## monoclinic P2SbSeY4 (P2/m)
r²SCAN results
mean distance from the Sb site to its 6 nearest neighbours: 3.015 Å

## monoclinic Al2BiSbTe4 (P2/m)
r²SCAN results
mean distance from the Sb site to its 6 nearest neighbours: 3.203 Å

## monoclinic ordered GaSbTe2.5Se0.5 (Cm)
r²SCAN+D3(BJ) results
mean distance from the Sb site to its 6 nearest neighbours: 3.051 Å

## monoclinic ordered ScIn0.5Al1.5Sb3 (Pm)
r²SCAN results
mean distance from the Sb site to its 6 nearest neighbours: 2.986 Å

## TaNb3SbN3 (Cm)
r²SCAN results
mean distance from the Sb site to its 6 nearest neighbours: 2.954 Å